Calculated properties

Q: What does GGA-PBEsol give for diffusion of the pair of substitutional Co and a vacancy on Ni sites along the Σ5 (310)[001] symmetric tilt grain boundary in CsCl-type NiAl (remark: not checked against measurements)?
A: The segregation energy from the same defect in bulk NiAl (negative if bound) is 0.03 eV.